Simulation summary

According to r2SCAN, V3BC (Cmcm) has an average distance between B and its 6 nearest neighbours of 2.240 angstrom.